First-principles data

Calculations on a short-circuited IrO2(101)/ZnO(0001)/IrO2(101) capacitor with a wurtzite film and O-terminated electrodes (8 cation planes thick, rutile IrO2 strained to fit the film, abrupt single-domain model, at the interface that the polarization points away from) with r2SCAN+rVV10 (remark: not checked against measurements) yield a number of contacts per unit area between film Zn and electrode Ir atoms of 5.5 per nm², a minimum distance between Zn in the film and Ir in the electrode of 3.10 Å and an avg. contact length, film Zn to electrode Ir of 3.11 Å.